Relaxed structures from a DFT study of interstitial O near the interface of monoclinic HfO2(001) on amorphous SiO2

They can include metastable forms and reference structures, such as a clean host or a free molecule. Learned potentials proposed many of the starting structures, and made any amorphous part.

A periodic cell (Hf100O357Si78, charge -2), relaxed in HSE06:
535
Lattice="11.5873 11.5557 0 -11.3424 11.5557 0 0 0 26.6217" pbc="T T T"
O -0.922 1.879 0.048
O 2.937 8.61 0.033
O -3.499 8.811 0.118
O 7.983 8.928 0.114
O 3.459 11.304 0.097
O -0.839 13.364 0.117
O 0.637 15.623 0.059
O 3.012 20.174 0.082
O 1.277 6.729 0.197
O -8.017 11.287 0.177
O 1.306 18.281 0.206
O -5.192 15.584 0.301
O 6.247 15.693 0.308
O 0.626 9.287 0.498
O 2.903 13.838 0.512
O -1.723 16.843 0.526
O 0.732 20.855 0.497
O -1.848 5.275 0.572
O 5.525 7.026 0.648
O -3.872 11.825 0.621
O 7.61 11.84 0.64
O -8.52 13.998 0.608
Hf -5.76 11.364 0.694
Hf 5.726 11.43 0.683
Hf 3.617 6.693 0.766
O -6.008 6.999 0.775
Hf 3.667 18.335 0.949
Hf -1.451 8.992 0.97
Hf -1.316 20.589 0.968
Hf 0.843 2.201 1.15
Hf -3.732 4.483 1.242
Hf 0.91 13.774 1.23
Hf -3.611 16.017 1.243
Hf -2.217 12.341 1.423
Hf 9.313 12.371 1.376
Hf -6.614 14.675 1.404
Hf 4.834 14.742 1.395
Hf -9.042 10.107 1.535
Hf 2.434 10.064 1.54
Hf 0.158 5.57 1.554
Hf 6.843 8 1.64
Hf 0.246 17.141 1.579
Hf -4.636 7.971 1.69
O 3.666 4.933 1.789
O -10.131 11.866 1.815
O 1.334 11.855 1.782
O -3.004 14.241 1.838
O 8.436 14.248 1.805
O 3.727 16.45 1.766
O -5.598 9.693 1.936
O 5.852 9.728 1.865
O -0.809 7.346 2.001
O -0.704 18.912 2.007
O -1.33 10.673 2.4
O 10.142 10.697 2.4
O 5.592 13 2.362
O -3.59 17.732 2.439
O 0.923 3.778 2.5
O -3.721 6.15 2.476
O 3.287 8.344 2.544
O -5.802 13.008 2.489
O 1.032 15.328 2.542
O -8.171 8.349 2.57
O -0.637 1.745 2.716
O -2.833 8.65 2.724
O 8.626 8.673 2.713
O 1.637 6.254 2.849
O -7.596 10.953 2.828
O 3.856 10.953 2.789
O -0.501 13.289 2.751
O -4.993 15.587 2.846
O 6.418 15.566 2.826
O 1.794 17.823 2.825
O -1.12 5.112 3.223
O 3.658 14.399 3.232
O -1.008 16.672 3.234
O 1.254 9.723 3.256
O -3.173 12.108 3.31
O 8.29 12.12 3.273
O -7.781 14.4 3.265
O 1.373 21.289 3.279
O 5.888 7.573 3.443
O -5.566 7.564 3.51
Hf 0.352 11.537 3.647
Hf -11.112 11.562 3.648
Hf 2.639 4.621 3.667
Hf -1.947 6.951 3.702
Hf 4.836 9.332 3.723
Hf -4.198 13.838 3.711
Hf 7.287 13.839 3.673
Hf 2.742 16.173 3.695
Hf -1.849 18.525 3.697
Hf -6.62 9.339 3.761
Hf 4.098 12.599 4.029
Hf -0.584 3.349 4.117
Hf 1.782 7.916 4.106
Hf -2.79 10.287 4.106
Hf 8.674 10.309 4.08
Hf -7.347 12.601 4.062
Hf 1.891 19.494 4.122
Hf -5.141 5.678 4.18
Hf -0.48 14.905 4.158
Hf -5.023 17.251 4.159
O 6.658 10.026 4.445
O -9.392 12.34 4.431
O 2.065 12.332 4.42
O -2.598 3.045 4.495
O 4.332 5.386 4.495
O -4.799 10.024 4.482
O -2.468 14.589 4.53
O 4.446 16.937 4.485
O -0.233 7.561 4.569
O -0.116 19.113 4.567
O 10.545 10.549 5.047
O 5.99 12.871 5.027
O 1.313 3.633 5.086
O -3.24 5.93 5.117
O 3.651 8.245 5.147
O -0.91 10.549 5.05
O -5.459 12.864 5.1
O 1.432 15.187 5.104
O -3.125 17.484 5.11
O -7.824 8.243 5.168
O -0.309 1.465 5.328
O 4.384 10.713 5.343
O -0.18 13.018 5.348
O 2.077 6.076 5.42
O -2.502 8.38 5.381
O -7.072 10.71 5.377
O -4.731 15.33 5.4
O 6.738 15.33 5.385
O 2.192 17.624 5.417
O -2.389 19.936 5.369
O -0.955 4.38 5.943
O 1.372 8.972 5.908
O -3.171 11.286 5.941
O 8.282 11.303 5.913
O -7.737 13.592 5.934
O 3.725 13.595 5.903
O 1.489 20.521 5.925
O 5.962 6.611 6.037
O -0.837 15.942 5.962
O -5.502 6.586 6.059
Hf 1.598 1.74 6.277
Hf -2.965 4.055 6.33
Hf -0.599 8.621 6.338
Hf -5.172 10.962 6.311
Hf 6.287 10.959 6.279
Hf 1.722 13.29 6.284
Hf -2.854 15.609 6.344
Hf -0.488 20.177 6.333
Hf 3.936 6.355 6.369
Hf 4.054 17.913 6.372
Hf -8.357 9.653 6.749
Hf 3.108 9.652 6.732
Hf -1.431 11.973 6.715
Hf 10.031 11.973 6.697
Hf -6.014 14.306 6.735
Hf 5.447 14.307 6.709
Hf 0.777 5.065 6.772
Hf -3.758 7.347 6.788
Hf 0.899 16.621 6.785
Hf -3.639 18.905 6.78
O -9.33 11.442 7.046
O 2.141 11.444 7.049
O -4.742 9.12 7.119
O 6.721 9.128 7.101
O -2.367 13.79 7.147
O 9.096 13.789 7.125
O 4.49 16.086 7.141
O 4.376 4.537 7.151
O -0.146 6.855 7.236
O -0.027 18.411 7.238
O -0.463 21.836 7.642
O 1.655 3.36 7.709
O -0.581 10.278 7.651
O -5.128 12.601 7.691
O 6.331 12.605 7.651
O 1.774 14.91 7.714
O -2.891 5.656 7.76
O -7.462 7.957 7.773
O 4.002 7.964 7.761
O -2.772 17.216 7.766
O 0.105 1.293 7.944
O -6.675 10.517 7.949
O 4.788 10.521 7.928
O 2.451 5.921 8.041
O -2.106 8.192 8.046
O 0.232 12.842 7.96
O -4.314 15.179 8.003
O 7.149 15.179 7.986
O 2.575 17.472 8.041
O -1.986 19.75 8.031
O 2.005 9.299 8.501
O -2.512 11.634 8.53
O 8.947 11.636 8.509
O 4.406 13.988 8.535
O 2.133 20.858 8.515
O -0.307 4.708 8.611
O -7.052 13.994 8.56
O -0.188 16.261 8.621
O -4.793 7.034 8.685
O 6.664 7.036 8.675
Hf -5.793 8.805 8.947
Hf 5.667 8.809 8.932
Hf -10.377 11.117 8.87
Hf 1.088 11.107 8.879
Hf -3.432 13.422 8.909
Hf 8.035 13.426 8.891
Hf 3.321 4.213 8.971
Hf 3.448 15.763 8.969
Hf -1.231 6.51 9.066
Hf -1.112 18.067 9.061
Hf -6.64 12.151 9.297
Hf 4.825 12.153 9.277
Hf 0.161 2.897 9.367
Hf -4.36 5.202 9.421
Hf 2.483 7.557 9.449
Hf -2.09 9.83 9.369
Hf 9.376 9.835 9.351
Hf 0.279 14.448 9.374
Hf -4.246 16.765 9.433
Hf 2.614 19.11 9.454
O -4.075 9.537 9.748
O 7.39 9.54 9.727
O -8.64 11.822 9.666
O 2.829 11.811 9.671
O -1.827 2.439 9.862
O 0.522 7.109 9.929
O -1.704 13.984 9.882
O -6.253 16.462 9.861
O 5.221 16.452 9.859
O 0.649 18.657 9.923
O -0.214 10.133 10.215
O 6.705 12.402 10.248
O -0.09 21.693 10.198
O 2.019 3.185 10.306
O -4.756 12.397 10.273
O 2.139 14.738 10.303
O -2.501 5.36 10.369
O -7.04 7.738 10.395
O 4.418 7.743 10.388
O -2.386 16.931 10.391
O 0.461 0.996 10.545
O -6.329 10.228 10.523
O 5.137 10.233 10.51
O -4.01 14.846 10.535
O 7.456 14.846 10.521
O 2.823 5.609 10.634
O 0.587 12.546 10.559
O 2.957 17.155 10.633
O -1.65 19.468 10.727
O -1.779 7.907 10.751
O 2.103 8.846 11.102
O 8.964 10.958 11.131
O -7.029 13.166 11.083
O 4.437 13.182 11.061
O 2.231 20.384 11.112
O -0.214 3.876 11.249
O -2.498 10.956 11.151
O -0.095 15.422 11.255
O -4.745 6.126 11.527
Hf -9.03 12.77 11.528
Hf 2.442 12.774 11.525
O -4.634 17.681 11.511
Hf -2.251 3.634 11.57
Hf 4.699 5.936 11.621
Hf -4.409 10.47 11.617
Hf 7.058 10.463 11.599
Hf -2.135 15.173 11.588
Hf 4.836 17.483 11.621
Hf 0.098 8.262 11.718
Hf 0.235 19.803 11.71
Hf -0.716 11.544 11.848
Hf 10.75 11.534 11.827
Hf -5.219 13.758 11.802
Hf 6.246 13.762 11.785
Hf -7.616 9.469 11.907
Hf 3.841 9.481 11.89
Hf 1.551 4.601 12.032
Hf 1.666 16.154 12.025
O -8.46 11.137 12.337
Hf -3.075 7.046 12.433
O -3.952 8.774 12.403
O 7.516 8.762 12.369
O 3.006 11.149 12.353
Hf -2.937 18.587 12.371
O -6.351 15.418 12.466
O 5.132 15.428 12.482
O 1.442 6.9 12.583
O 1.583 18.416 12.562
O -0.454 9.848 12.725
O -0.343 21.39 12.7
O 2.534 2.9 12.847
O -1.727 13.21 12.823
O 9.756 13.213 12.79
O 2.66 14.458 12.84
O -4.151 12.237 12.895
O 7.325 12.241 12.871
O -7.466 7.704 13.001
O 3.991 7.742 13.004
O -3.742 14.636 13.047
O 7.734 14.639 13.025
O -2.128 4.961 13.067
O -6.02 10.522 13.089
O 5.446 10.535 13.084
O -10.659 12.202 13.149
O -2.002 16.505 13.066
O -1.003 7.086 13.216
O 0.795 12.222 13.176
O -0.861 18.624 13.177
O 3.273 5.427 13.251
O 3.406 16.939 13.268
Si -7.348 14.671 13.536
Si 4.111 14.695 13.537
O 0.461 4.794 13.647
Si 2.702 6.914 13.591
O -6.576 13.166 13.619
O 4.9 13.188 13.587
Si 8.368 13.276 13.635
Si 2.832 18.43 13.585
Si -3.118 13.273 13.675
O 0.586 16.335 13.652
Si -0.897 5.58 13.94
Si -0.771 17.13 13.93
Si 5.149 11.644 14.226
O 1.584 9.848 14.301
Si -6.318 11.612 14.253
O -3.281 18.471 14.344
O 1.706 21.358 14.253
O -3.447 6.926 14.406
Si -10.645 11.269 14.461
Si 0.807 11.305 14.496
O -7.425 15.174 15.013
O 2.292 7.438 15.071
O -7.56 11.044 15.066
O -0.687 11.04 15.11
O 10.777 11.016 15.052
O 3.913 11.123 15.079
O 3.998 15.088 15.056
O 2.406 18.948 15.057
O -3.192 13.26 15.293
O 8.316 13.274 15.258
O -5.22 11.801 15.405
O 6.257 11.854 15.367
O -1.106 5.328 15.528
O -2.446 9.08 15.504
O 8.967 9.1 15.501
O -0.988 16.894 15.518
Si 1.724 20.344 15.53
Si 1.627 8.834 15.575
O -9.839 11.938 15.711
O 1.62 11.993 15.739
Si -3.119 19.22 15.742
Si -3.227 7.678 15.803
O 0.181 20.201 15.961
Si -1.004 21.323 15.998
O 0.103 8.705 16.07
Si -1.121 9.789 16.058
Si 7 12.995 16.217
Si -8.572 11.111 16.311
Si 2.9 11.178 16.316
Si -4.499 12.949 16.277
O 6.765 7.901 16.366
O -5.42 14.287 16.438
O 6.115 14.353 16.412
O -4.636 7.977 16.505
Si -6.808 15.133 16.493
Si 4.721 15.193 16.483
O -9.013 9.576 16.664
O 2.502 9.639 16.689
O 4.893 16.772 16.75
O 4.731 5.133 16.859
O -2.402 6.89 16.986
O -2.314 18.454 16.951
Si -1.208 5.808 17.068
Si -1.109 17.383 17.053
O -7.973 14.479 17.373
O 0.208 6.458 17.504
O -1.376 10.312 17.544
O 10.172 10.299 17.492
O 3.658 14.591 17.527
O 0.294 18.053 17.491
O 4.572 7.726 17.613
O -7.947 11.857 17.57
O 3.507 11.953 17.581
O -6.844 7.763 17.687
Si 6.059 8.384 17.717
O -4.182 12.379 17.738
O 7.293 12.394 17.683
O 6.234 9.984 17.762
Si -5.352 8.407 17.875
Si 4.356 17.765 17.925
Si 4.226 6.177 17.986
O -5.178 9.982 18.031
O 2.775 17.633 18.114
O -1.473 4.675 18.235
O -1.358 16.251 18.223
O 2.657 6.029 18.256
Si -8.318 13.239 18.353
Si 3.169 13.324 18.384
O 1.438 1.632 18.656
Si 6.963 11.119 18.66
O 1.594 13.36 18.703
Si 1.317 17.898 18.725
Si 1.182 6.357 18.784
Si -4.545 11.23 18.879
O 6.688 7.849 19.115
Si 9.98 10.571 19.061
Si -1.5 10.65 19.109
O -4.782 7.714 19.242
O 5.133 17.233 19.236
O 5.082 5.783 19.287
O 8.377 10.692 19.325
O 10.768 11.92 19.427
O -0.608 11.965 19.381
O -3.062 10.826 19.477
O 1.19 7.751 19.577
O -7.394 13.436 19.605
O 0.837 16.644 19.619
O 1.294 19.216 19.622
Si -0.771 4.357 19.701
O 0.619 5.188 19.743
O 4.054 13.348 19.717
Si -0.629 15.959 19.679
Si 0.341 1.418 19.829
O 5.873 11.416 19.811
Si 0.466 13.064 19.838
O -0.74 20.902 19.921
O -0.461 2.812 19.971
O -0.806 9.458 19.973
O -5.621 11.579 19.979
O -0.396 14.406 20.023
Si -5.315 6.446 20.077
Si 6.23 6.613 20.051
O -3.822 17.262 20.322
O -4.087 5.459 20.371
O -9.807 10.07 20.377
O 1.76 10.13 20.432
Si 0.643 8.944 20.484
Si 0.713 20.431 20.487
Si 4.893 12.358 20.669
Si -6.638 12.677 20.848
O -1.451 16.572 20.929
O -1.687 4.83 20.954
O -5.201 13.59 21.116
O -10.23 12.482 21.169
O 1.266 12.566 21.18
O -7.716 11.374 21.258
O 5.551 7.094 21.449
O -6.029 6.811 21.494
Si -9.281 11.167 21.478
O 3.752 11.547 21.52
O 5.925 13.248 21.52
Si -3.147 4.983 21.593
Si 2.148 11.241 21.557
Si -2.919 16.76 21.565
O -5.963 16.061 21.832
O 0.52 8.475 22.035
O 5.338 15.737 21.992
O 0.57 19.987 22.044
O -7.429 13.578 22.105
O 7.854 15.108 22.147
Si -5.017 14.76 22.181
O -3.493 15.369 22.173
Si 6.35 14.533 22.375
Si 5.082 5.939 22.495
Si 5.129 17.241 22.568
O -2.961 17.922 22.716
O -3.188 6.122 22.768
O -9.742 10.525 22.936
O 3.553 6.09 22.96
O 1.679 10.61 22.996
O 3.633 17.354 23.099
Si 0.731 9.321 23.393
Si 0.869 20.853 23.381
Si -7.111 13.936 23.614
O -5.483 14.201 23.652
O 5.996 6.058 23.824
O -5.511 5.825 23.872
O 6.167 14.011 23.904
Si -4.112 6.573 24.039
O -0.702 9.781 23.952
Si -3.911 18.29 23.988
O -0.544 21.337 23.991
O 3.564 3.738 24.182
O 1.454 5.212 24.21
O 7.231 8.306 24.249
O 0.001 2.994 24.34
Si 3.057 5.25 24.264
O -4.345 8.146 24.259
O -1.204 12.228 24.34
O 10.488 12.261 24.325
O -0.109 14.513 24.429
O 1.803 16.228 24.371
O -3.187 10.388 24.511
O 8.358 10.567 24.531
O -7.792 12.799 24.542
O 1.349 8.412 24.578
O 3.648 12.955 24.592
Si 3.317 16.71 24.559
O 1.468 19.923 24.573
O -1.003 5.352 24.733
Si -1.66 10.741 24.806
Si 9.915 10.829 24.815
O -0.664 17.029 24.767
Si 4.914 13.966 24.899
O 4.232 15.415 24.912
Si 0.301 4.441 24.988
Si 0.429 15.896 25.074
Si -0.151 1.648 25.198
Si -0.247 13.141 25.218
Si -4.183 9.382 25.307
Si 7.357 9.537 25.295
O -3.219 17.642 25.311
O -3.428 6.034 25.417
O 3.563 5.919 25.621
O 5.995 10.279 25.689
O 1.255 12.607 25.68
O 3.575 17.741 25.715
Si -1.856 6.163 25.813
O -5.515 10.135 25.751
O -10.044 12.79 25.826
Si -1.676 17.764 25.784
O -1.307 7.643 26.025
Si 2.888 12.625 25.989
O -1.193 19.259 26.031
Si -8.105 12.784 26.125
Si 1.42 8.21 26.174
Si 1.516 19.758 26.173
O -1.474 10.728 26.418
O 10.036 10.808 26.442
O 5.322 13.376 26.371
O 0.565 4.167 26.591
O -6.451 13.147 26.589
